We ran r2SCAN meta-GGA on As2 Pd1 Sc6 Se3 (C2/m) and found that its states at the Fermi level per eV per atom of its element (Sc 3d) is 0.83, its states at the Fermi level per eV per atom of its element (Pd 4d) is 0.095, its states at the Fermi level per eV per atom of its element (As 4s) is 0.003, its states at the Fermi level per eV per atom of its element (As 4p) is 0.055 and its states at the Fermi level per eV per atom of its element (Se 4p) is 0.061.

When Ga1 Sn1 Zn2 (I-42d) is calculated with r2SCAN meta-GGA, the states at the Fermi level per eV per atom of its element (Zn 3d) is 0.011, the states at the Fermi level per eV per atom of its element (Ga 4s) is 0.074, the states at the Fermi level per eV per atom of its element (Ga 4p) is 0.31, the states at the Fermi level per eV per atom of its element (Sn 5s) is 0.051 and the states at the Fermi level per eV per atom of its element (Sn 5p) is 0.60.

When Fe5 Pt6 Zn1 (C2/m) is calculated with r2SCAN meta-GGA, the states at the Fermi level per eV per atom of its element (Fe 3d) is 0.53, the states at the Fermi level per eV per atom of its element (Pt 5d) is 0.18 and the states at the Fermi level per eV per atom of its element (Zn 3d) is 0.011.

When As4 Ba1 Pd8 (I4/m) is calculated with r2SCAN meta-GGA, the states at the Fermi level per eV per atom of its element (Ba 5d) is 0.31, the states at the Fermi level per eV per atom of its element (Pd 4d) is 0.31, the states at the Fermi level per eV per atom of its element (As 4s) is 0.038 and the states at the Fermi level per eV per atom of its element (As 4p) is 0.48.

We ran r2SCAN meta-GGA on Ga1 Pd1 Zr4 (I422) and found that its states at the Fermi level per eV per atom of its element (Zr 4d) is 1.20, its states at the Fermi level per eV per atom of its element (Pd 4d) is 0.24, its states at the Fermi level per eV per atom of its element (Ga 4s) is 0.028 and its states at the Fermi level per eV per atom of its element (Ga 4p) is 0.31.

We ran r2SCAN meta-GGA on HfTiC (P3m1) and found that its states at the Fermi level per eV per atom of its element (Hf 5d) is 0.64, its states at the Fermi level per eV per atom of its element (Ti 3d) is 0.79 and its states at the Fermi level per eV per atom of its element (C 2p) is 0.11.

When Nb6 Ta3 Ti1 (P21/m) is calculated with r2SCAN meta-GGA, the states at the Fermi level per eV per atom of its element (Ti 3d) is 1.57, the states at the Fermi level per eV per atom of its element (Ta 5d) is 1.08 and the states at the Fermi level per eV per atom of its element (Nb 4d) is 1.13.

When O19 Ru4 Sr7 (C2/m) is calculated with r2SCAN meta-GGA, the states at the Fermi level per eV per atom of its element (Sr 4d) is 0.056, the states at the Fermi level per eV per atom of its element (Ru 4d) is 1.15 and the states at the Fermi level per eV per atom of its element (O 2p) is 0.36.

We ran r2SCAN meta-GGA on Au2 In1 Sc2 (P4/mbm) and found that its states at the Fermi level per eV per atom of its element (Sc 3d) is 0.68, its states at the Fermi level per eV per atom of its element (Au 5d) is 0.055, its states at the Fermi level per eV per atom of its element (In 5s) is 0.027 and its states at the Fermi level per eV per atom of its element (In 5p) is 0.27.

We ran r2SCAN meta-GGA on Cu4 Ir1 Zn3 (Immm) and found that its states at the Fermi level per eV per atom of its element (Ir 5d) is 0.54, its states at the Fermi level per eV per atom of its element (Cu 3d) is 0.077 and its states at the Fermi level per eV per atom of its element (Zn 3d) is 0.009.

When In1 O6 Pt1 Sr2 (P21/c) is calculated with r2SCAN meta-GGA, the states at the Fermi level per eV per atom of its element (Sr 4d) is 0.070, the states at the Fermi level per eV per atom of its element (Pt 5d) is 1.78, the states at the Fermi level per eV per atom of its element (In 5s) is 0.025, the states at the Fermi level per eV per atom of its element (In 5p) is 0.027 and the states at the Fermi level per eV per atom of its element (O 2p) is 0.49.

When Hg1 Li4 Mg2 Tl1 (P-4m2) is calculated with r2SCAN meta-GGA, the states at the Fermi level per eV per atom of its element (Hg 5d) is 0.007, the states at the Fermi level per eV per atom of its element (Tl 6s) is 0.040 and the states at the Fermi level per eV per atom of its element (Tl 6p) is 0.84.

When Cu1 Ga1 Pd2 (P4/mmm) is calculated with r2SCAN meta-GGA, the states at the Fermi level per eV per atom of its element (Pd 4d) is 0.095, the states at the Fermi level per eV per atom of its element (Cu 3d) is 0.055, the states at the Fermi level per eV per atom of its element (Ga 4s) is 0.089 and the states at the Fermi level per eV per atom of its element (Ga 4p) is 0.19.

When Ac2 Mn1 O6 Sc1 (P4/mmm) is calculated with r2SCAN+U, the states at the Fermi level per eV per atom of its element (Mn 3d) is 0.28, the states at the Fermi level per eV per atom of its element (Sc 3d) is 0.011, the states at the Fermi level per eV per atom of its element (Ac 6d) is 0.001, the states at the Fermi level per eV per atom of its element (Ac 5f) is 0.002 and the states at the Fermi level per eV per atom of its element (O 2p) is 0.038.

When Hf2Zn2C (R-3m) is calculated with r2SCAN meta-GGA, the states at the Fermi level per eV per atom of its element (Hf 5d) is 0.42, the states at the Fermi level per eV per atom of its element (Zn 3d) is 0.004 and the states at the Fermi level per eV per atom of its element (C 2p) is 0.091.

When Y5Ga2Te (I4/mcm) is calculated with r2SCAN meta-GGA, the states at the Fermi level per eV per atom of its element (Y 4d) is 0.91, the states at the Fermi level per eV per atom of its element (Ga 4s) is 0.011, the states at the Fermi level per eV per atom of its element (Ga 4p) is 0.22, the states at the Fermi level per eV per atom of its element (Te 5s) is 0.020 and the states at the Fermi level per eV per atom of its element (Te 5p) is 0.049.

When Ir1 Mo1 Pt1 Ta1 (Pmmm) is calculated with r2SCAN meta-GGA, the states at the Fermi level per eV per atom of its element (Ta 5d) is 0.34, the states at the Fermi level per eV per atom of its element (Mo 4d) is 0.77, the states at the Fermi level per eV per atom of its element (Ir 5d) is 0.27 and the states at the Fermi level per eV per atom of its element (Pt 5d) is 0.19.

We ran r2SCAN meta-GGA on Ca2 Pd2 Zn1 (C2/c) and found that its states at the Fermi level per eV per atom of its element (Ca 3d) is 0.34, its states at the Fermi level per eV per atom of its element (Pd 4d) is 0.11 and its states at the Fermi level per eV per atom of its element (Zn 3d) is 0.008.

When ordered Au2In0.5Al0.5 (C2/m) is calculated with r2SCAN meta-GGA, the states at the Fermi level per eV per atom of its element (Au 5d) is 0.065, the states at the Fermi level per eV per atom of its element (In 5s) is 0.15, the states at the Fermi level per eV per atom of its element (In 5p) is 0.29 and the states at the Fermi level per eV per atom of its element (Al 3p) is 0.28.

When RuZn3 (I4/mmm) is calculated with r2SCAN meta-GGA, the states at the Fermi level per eV per atom of its element (Ru 4d) is 0.38 and the states at the Fermi level per eV per atom of its element (Zn 3d) is 0.004.

We ran r2SCAN+rVV10 on Au1 Ba2 Pd3 Sb4 (P-4m2) and found that its states at the Fermi level per eV per atom of its element (Ba 5d) is 0.39, its states at the Fermi level per eV per atom of its element (Pd 4d) is 0.33, its states at the Fermi level per eV per atom of its element (Au 5d) is 0.14, its states at the Fermi level per eV per atom of its element (Sb 5s) is 0.048 and its states at the Fermi level per eV per atom of its element (Sb 5p) is 0.56.

We ran r2SCAN meta-GGA on Mg1 Pd2 Si2 Sr1 (P-3m1) and found that its states at the Fermi level per eV per atom of its element (Sr 4d) is 0.44, its states at the Fermi level per eV per atom of its element (Pd 4d) is 0.21 and its states at the Fermi level per eV per atom of its element (Si 3p) is 0.58.

When La2Pd4AlSn (P-3m1) is calculated with r2SCAN meta-GGA, the states at the Fermi level per eV per atom of its element (La 5d) is 0.69, the states at the Fermi level per eV per atom of its element (La 4f) is 0.083, the states at the Fermi level per eV per atom of its element (Pd 4d) is 0.23, the states at the Fermi level per eV per atom of its element (Al 3p) is 0.73, the states at the Fermi level per eV per atom of its element (Sn 5s) is 0.030 and the states at the Fermi level per eV per atom of its element (Sn 5p) is 0.85.

When Hf1 Li1 Np1 S4 (Imma) is calculated with r2SCAN meta-GGA, the states at the Fermi level per eV per atom of its element (Np 6d) is 0.013, the states at the Fermi level per eV per atom of its element (Np 5f) is 0.18, the states at the Fermi level per eV per atom of its element (Hf 5d) is 0.032 and the states at the Fermi level per eV per atom of its element (S 3p) is 0.009.

We ran r2SCAN meta-GGA on C2 Fe1 Nb4 (Cmcm) and found that its states at the Fermi level per eV per atom of its element (Nb 4d) is 0.49, its states at the Fermi level per eV per atom of its element (Fe 3d) is 0.71 and its states at the Fermi level per eV per atom of its element (C 2p) is 0.086.

When Al1 Pd1 Y1 (P21/m) is calculated with r2SCAN meta-GGA, the states at the Fermi level per eV per atom of its element (Y 4d) is 0.73, the states at the Fermi level per eV per atom of its element (Pd 4d) is 0.14 and the states at the Fermi level per eV per atom of its element (Al 3p) is 0.43.

We ran r2SCAN meta-GGA on Pd4Au4Sn (I4/mmm) and found that its states at the Fermi level per eV per atom of its element (Pd 4d) is 0.37, its states at the Fermi level per eV per atom of its element (Au 5d) is 0.11, its states at the Fermi level per eV per atom of its element (Sn 5s) is 0.15 and its states at the Fermi level per eV per atom of its element (Sn 5p) is 0.39.

We ran r2SCAN meta-GGA on Ca1 Cu3 Ir4 O12 (Im-3) and found that its states at the Fermi level per eV per atom of its element (Ca 3d) is 0.012, its states at the Fermi level per eV per atom of its element (Cu 3d) is 0.27, its states at the Fermi level per eV per atom of its element (Ir 5d) is 0.72 and its states at the Fermi level per eV per atom of its element (O 2p) is 0.23.

We ran r2SCAN meta-GGA on Co1 Cr3 P4 (Pm) and found that its states at the Fermi level per eV per atom of its element (Cr 3d) is 0.66, its states at the Fermi level per eV per atom of its element (Co 3d) is 0.53 and its states at the Fermi level per eV per atom of its element (P 3p) is 0.16.

When V2Ni9Sb (P4/mmm) is calculated with r2SCAN meta-GGA, the states at the Fermi level per eV per atom of its element (V 3d) is 1.67, the states at the Fermi level per eV per atom of its element (Ni 3d) is 0.60, the states at the Fermi level per eV per atom of its element (Sb 5s) is 0.011 and the states at the Fermi level per eV per atom of its element (Sb 5p) is 0.63.

When Ag2 In2 Sr1 (I4/mmm) is calculated with r2SCAN meta-GGA, the states at the Fermi level per eV per atom of its element (Sr 4d) is 0.54, the states at the Fermi level per eV per atom of its element (Ag 4d) is 0.055, the states at the Fermi level per eV per atom of its element (In 5s) is 0.062 and the states at the Fermi level per eV per atom of its element (In 5p) is 0.59.

We ran r2SCAN meta-GGA on Ag1 Cu1 Y2 (Fm-3m) and found that its states at the Fermi level per eV per atom of its element (Y 4d) is 0.74, its states at the Fermi level per eV per atom of its element (Cu 3d) is 0.089 and its states at the Fermi level per eV per atom of its element (Ag 4d) is 0.057.